Calculations on Al$_3$Cd$_2$ (No. 164) with r2SCAN meta-GGA yield a density of electronic states g(E) within roughly 0.2 eV on either side of the Fermi level of 0.359 states/eV per atom.

Calculations on Nb$_2$PtTe$_6$ (No. 12) with DFT-LDA (remark: doubtful: it includes the strain energy of another functional's geometry) yield a formation energy of -0.43 eV atom⁻¹.

With DFT (PBEsol), we obtain for Ni$_2$Rh$_3$ (No. 166) a net spin moment of 0.24 μB per atom.

Calculations on MgBAsO$_5$ (No. 152) with r2SCAN meta-GGA yield a formation energy of -2.13 eV atom⁻¹.

Calculations on TaAs (No. 194) with DFT-LDA (remark: doubtful: the cell is unstable against strain in DFT) yield an elastic stiffness constant C$_{11}$ of 172.4 GPa, an elastic stiffness constant C$_{12}$ of 205.3 GPa, an elastic stiffness constant C$_{13}$ of 31.46 GPa, an elastic stiffness constant C$_{33}$ of 399.6 GPa and an elastic stiffness constant C$_{44}$ of 6.01 GPa.

With BLYP, we obtain for Ba2SrCoSe6 (Fm-3m) (remark: doubtful: it includes the strain energy of another functional's geometry) a formation energy of -1.15 eV atom⁻¹.

With SevenNet-l3i5 (machine-learned potential), we obtain for AuRhTa$_{12}$Sb$_2$ (No. 25) a volume per atom of 18.2 Å^3/atom.

With DFT-LDA, we obtain for Ru$_3$Mo$_2$Nb (No. 187) a density of electronic states g(E) within roughly 0.2 eV on either side of the Fermi level of 1.001 states/eV per atom.

With r2SCAN meta-GGA, we obtain for MnNi$_3$Y$_2$Ge$_4$ (No. 115) (biaxial ε$_∥$ = -0.8%, (001) plane) a unit cell dimension a of 4.003 angstrom, a c of 10.09 angstrom, a ρ of 7.180 g/cm3, an average nearest-neighbor distance of 2.516 angstrom, a shortest Y–neighbor distance in the first coordination shell of 3.057 angstrom and a longest Y bond length in the first coordination shell of 3.286 angstrom.

Calculations on Ni$_3$GeS$_4$ (No. 42) with DFT (PBEsol) yield a volume per atom of 16.3 Å^3/atom.

Calculations on ZnRu$_4$Nb$_3$ (No. 166) with DFT (PBEsol) yield a bulk modulus B of 250 GPa.

Calculations on Ga$_3$InAs$_3$P (No. 160) with MACE-MPA-0 (machine-learned potential) yield a formation energy of -0.32 eV atom⁻¹.

Calculations on Ti$_2$I$_3$Br$_3$ (No. 38) with HSE06+D3(BJ) (remark: doubtful) yield a computed lowest direct bandgap of 1.297 eV.

Calculations on NbCs$_3$O$_4$ (No. 121) with SevenNet-l3i5 (machine-learned potential) yield a bulk modulus B of 29 GPa.

With DFT (PBEsol), we obtain for La$_2$YbO$_4$I (No. 123) (biaxial ε$_∥$ = +3%, (001) plane) a volume per atom of 19.5 Å^3/atom.

Calculations on Ag4Au5Pd (P2/m) with DFT (PBEsol) yield a volume per atom of 16.5 Å^3/atom.